Simulation summary

Q: What does PBEsol+U+V give for tetragonal Mg3Fe9O16 (I-42d, #122) (element: Fe)?
A: The average linear-response Hubbard U is 5.86 eV, the average intersite interaction V with the ligands from linear-response theory is 0.90 eV and the d character of the VBM (PBEsol+U+V) is 25 %.

Q: What does PBEsol+U+V give for hexagonal Cu5FeIn6O13 (P-6m2, #187) (element: Fe)?
A: The average linear-response Hubbard U is 6.31 eV, the average intersite interaction V with the ligands from linear-response theory is 1.24 eV and the d character of the VBM (PBEsol+U+V) is 73 %.

Task: estimate the PBEsol+U+V result for LiAlCr4O6 (C222) (element: Cr).
Answer: average linear-response Hubbard U 6.68 eV, average intersite interaction V with the ligands from linear-response theory 0.87 eV and d character of the VBM (PBEsol+U+V) 42 %